Calculated properties

We ran r2SCAN on r2SCAN+rVV10 geometries on intact adsorbed C2H4 on adsorbate-free Co(0001) (adsorbed at an areal density of 1.19/nm²) and found that its work function after adsorption is 4.31 eV.

We ran r2SCAN on r2SCAN+rVV10 geometries on intact adsorbed OCH3 on adsorbate-free Cu(111) (adsorbed at an areal density of 1.14/nm²) and found that its work function after adsorption is 4.37 eV.